{"compound": "RuCp2 adsorbed on Ge(100)-(2×1), with one Cl on each dimer atom", "system": "coverage 0.78 per nm², intact", "method": "rev-vdW-DF2//r2SCAN+rVV10", "remark": "not checked against measurements; the gap nearly closes, so it's sensitive to the cell and method", "electronic adsorption energy ΔE_ads, exothermic negative [eV]": -0.51}
{"compound": "clean InP(110) with adsorbed SiH2I2", "system": "coverage 0.68 per nm², intact", "method": "r2SCAN+rVV10", "remark": "this method missed its lab check; at best metastable, as a reacted form is lower in r2SCAN+rVV10", "electronic adsorption energy ΔE_ads, exothermic negative [eV]": -0.94}
{"compound": "C2H6 on fluorinated wurtzite ZnO(10-10) with 11.9 F/nm²", "system": "coverage 0.75 per nm², intact", "method": "rev-vdW-DF2//r2SCAN+rVV10", "remark": "not checked against measurements; the surface is metastable, as it has a lower form", "electronic adsorption energy ΔE_ads, exothermic negative [eV]": -0.21}
{"compound": "atomic H adsorbed on α-cristobalite SiO2(101) with 4.9 Cl per nm²", "system": "coverage 0.61 per nm²", "method": "ωB97M-V//r2SCAN+rVV10", "remark": "not checked against measurements", "electronic adsorption energy ΔE_ads, exothermic negative [eV]": 0.03, "E(adsorbate/surface) − E(surface) − ½E(H2) [eV]": 2.38}
{"compound": "AsH3 on Si(100)-(2×1) with each dimer atom capped by a single H", "system": "coverage 0.85 per nm², intact", "method": "rev-vdW-DF2//r2SCAN+rVV10", "remark": "not checked against measurements", "electronic adsorption energy ΔE_ads, exothermic negative [eV]": -0.19}
{"compound": "SiMe3Cl adsorbed on bare α-Al2O3(0001)", "system": "coverage 0.73 per nm², intact", "method": "r2SCAN+rVV10", "remark": "not checked against measurements; at best metastable, as a reacted form is lower in r2SCAN+rVV10", "electronic adsorption energy ΔE_ads, exothermic negative [eV]": -1.13}
{"compound": "MoI3 on Si-terminated tetragonal MoSi2(112)", "method": "RPBE//rev-vdW-DF2", "remark": "the same calculation in rev-vdW-DF2 missed its lab check", "adsorbate binding energy (negative = attractive) [eV]": -3.98, "ΔEf (vs. Mo(s), HI(g), H2(g)) [eV]": -3.63}
{"compound": "GaMe3 adsorbed on bare bixbyite In2O3(111)", "system": "coverage 0.56 per nm², intact", "method": "r2SCAN+rVV10", "remark": "not checked against measurements; at best metastable, as a reacted form is lower in r2SCAN+rVV10", "electronic adsorption energy ΔE_ads, exothermic negative [eV]": -1.63}
{"compound": "HF adsorbed on amorphous Si3N4 with 4.3 F and 4.3 NH per nm²", "system": "coverage 0.86 per nm², intact", "method": "RPA@PBEsol//r2SCAN+rVV10", "remark": "not checked against measurements; one small patch, and a learned potential made the glass; the surface is metastable, as it has a lower form", "electronic adsorption energy ΔE_ads, exothermic negative [eV]": -0.44}
{"compound": "tricarbonyl(2,3-dimethylbutadiene)ruthenium adsorbed on amorphous HfO2 with 6.7 OH per nm²", "system": "coverage 0.84 per nm², intact", "method": "RPBE-D3//r2SCAN+rVV10", "remark": "not checked against measurements; one small patch, and a learned potential made the glass", "electronic adsorption energy ΔE_ads, exothermic negative [eV]": -1.06}
{"compound": "AlHMe2 adsorbed on Ru(0001), with a quarter layer of O in hcp hollows (2×2)", "system": "coverage 0.99 per nm², intact", "method": "r2SCAN+rVV10", "remark": "not checked against measurements; partly dissociated, with a bond stretched by over 18%; counts from the monomer, though the vapour can be largely dimers; at best metastable, as a reacted form is lower in r2SCAN+rVV10", "electronic adsorption energy ΔE_ads, exothermic negative [eV]": -2.85}
{"compound": "HfCp2Cl2 adsorbed on hydroxylated monoclinic ZrO2(-111), with 4.5 bridging OH per nm²", "system": "coverage 0.75 per nm², intact", "method": "HSE06-D3//r2SCAN+rVV10", "remark": "not checked against measurements; partly dissociated, with a bond stretched by over 18%; at best metastable, as a reacted form is lower in r2SCAN+rVV10; a bond of the surface opens", "electronic adsorption energy ΔE_ads, exothermic negative [eV]": -1.85}